Computed values

[HSE06 hybrid DFT] WZnO₄, ultrathin sheet, strained +1% along both in-plane axes: theoretical bandgap = 5.0 eV
[DFT (PBE)] Nb2SnMoS8, sheet, +0.8% uniaxial strain along a shortest lattice vector: theoretical bandgap = 0.0 eV